First-principles data

r²SCAN+rVV10 run on As2Ba5OS [Cmc21] finished: convex hull distance ΔE_hull = 36 meV atom⁻¹, cohesive energy = 4.49 eV atom⁻¹, mass density = 5.03 g/cm^3
r²SCAN+rVV10 run on TlP2 [P21/c] finished: conduction-band density-of-states effective mass = 0.80 m_e, conduction band effective density of states N_c at room temperature = 1.8e+19 per cm³, energy separation to the next conduction band = 1.03 eV, hole eff. mass = 0.33 m_e, m*_DOS,h = 0.79 m_e, effective density of states in the valence band at room temperature = 1.7e+19 per cm³
r²SCAN+rVV10 run on Br18Cs2EuNb6 [R-3] finished: Eu quadrupolar coupling constant C_Q (absolute value) = 18.7 MHz, highest-frequency Eu NQR line = 5.60 MHz, principal EFG component V_zz at the Nb site = -5.79 ×10²¹ V/m², EFG asymmetry parameter η at the Nb site = 0.03, Nb quadrupolar coupling constant C_Q (absolute value) = 44.8 MHz, highest-frequency Nb NQR line = 7.47 MHz
r²SCAN+rVV10 run on Ba6Ge2ON [Fm-3m] finished: minimum barium–nitrogen bond distance d_min = 2.68 Å, minimum barium–oxygen bond distance d_min = 2.71 Å, minimum barium–germanium bond distance d_min = 3.81 Å